Computed values

formula	case	theory	remark	result
wet-chemical oxidation of the Ge-H bond in GeF3-H with an aqueous H2O2 solution	3 further explicit waters, etchant at 1 mol/L, multistep oxidation	r2SCAN-D4/SMD//B3LYP-D4	this method missed its lab check; in ωB97M-V/SMD it lies below a neighboring minimum, so is no barrier from that side	G_rel of the 2nd TS (H transfer, 25 °C, reference: reactants at infinite separation) 14.6 kJ/mol
the aqueous cleavage of the Si-O bond of Si(OSiH3)2(OH)-OSiH3 (a cluster model of SiO2) by NH2OH (by its O)	3 further explicit waters, etchant at 1 mol/L, associative path	PBE0-D3(BJ)/SMD//B3LYP-D4	this method missed its lab check; in ωB97M-V/SMD it lies below a neighboring minimum, so is no barrier from that side	G_rel of the 2nd TS (H transfer, 25 °C, reference: reactants at infinite separation) 85.3 kJ/mol; free energy of the third transition state (Si-O bond breaking) with respect to the isolated reactants at 25 °C 90.4 kJ/mol
the aqueous cleavage of the Si-Si bond of Si(SiH3)2(OH)-SiH3 (a cluster model of silicon) by HF2⁻	1 further explicit water, etchant at 1 mol/L, associative path	ωB97M-V/C-PCM//B3LYP-D4	this method missed its lab check; no saddle was found, so a constrained structure stands in for it; with so few waters the separated reactants lie too high, so the etchant seems too reactive	Gibbs free energy of TS2 (Si–Si bond cleavage) relative to the separated reactants at 25 °C 69.4 kJ/mol
the aqueous cleavage of the Sc-N bond of Sc(OH)2(H2O)-NHSc(OH)2(H2O) (a cluster model of ScN) by HF with H3O⁺	3 further explicit waters, etchant at 1 mol/L, its parts already together, a path on which the metal first binds the new group	PBE0-D3(BJ)/SMD//B3LYP-D4	this method missed its lab check; no saddle was found, so a constrained structure stands in for it; includes the metal's uptake of water; the metal may hold too few waters; forms with a further bridge, which can be much lower, were left out	ΔG(isolated reactants → transition state 2) for cleavage of the Sc–N bond at 25 °C -100.2 kJ/mol
aqueous cleavage of the Si-O bond of Si(C3H7)(OH)2-OSiH3 (a cluster model of a low-k film or a silane's monolayer) by HF	3 further explicit waters, etchant at 1 mol/L, associative path	LC-ωPBE-D3(BJ)/SMD//B3LYP-D4	this method missed its lab check; in ωB97M-V/SMD it lies below a neighboring minimum, so is no barrier from that side	G_rel of the 2nd TS (H transfer, 25 °C, reference: reactants at infinite separation) 52.4 kJ/mol; free energy of the third transition state (Si-O bond breaking) with respect to the isolated reactants at 25 °C 52.0 kJ/mol
Si–O bond-breaking reaction of Si(OH)3-OSiH3 (SiO2 cluster model) in water with NH2OH as the O-nucleophile	3 further explicit waters, etchant at 1 mol/L, associative path	r2SCAN-D4/SMD//B3LYP-D4	this method missed its lab check; in ωB97M-V/SMD it lies below a neighboring minimum, so is no barrier from that side	G_rel of the 2nd TS (H transfer, 25 °C, reference: reactants at infinite separation) 74.6 kJ/mol; free energy of the third transition state (Si-O bond breaking) with respect to the isolated reactants at 25 °C 77.3 kJ/mol
F⁻-assisted hydrolysis of the Ge–Si bond in GeH2(SiH3)-SiH3 (SiGe cluster model) in aqueous solution	3 further explicit waters, etchant at 1 mol/L, direct path with no adduct	ωB97M-V/SMD//B3LYP-D4	this method missed its lab check; in ωB97M-V/SMD it lies below a neighboring minimum, so is no barrier from that side	free energy of the second transition state (2 hydrogen transfers) with respect to the isolated reactants at 25 °C 165.8 kJ/mol
Si-N bond breaking by HF2⁻(aq) in SiBN modeled as a Si(OH)3-NHBH2 cluster	3 further explicit waters, etchant at 1 mol/L, associative path	ωB97M-V/C-PCM//B3LYP-D4	this method missed its lab check; in ωB97M-V/SMD it lies below a neighboring minimum, so is no barrier from that side	G_rel of the 2nd TS (H transfer, 25 °C, reference: reactants at infinite separation) 70.0 kJ/mol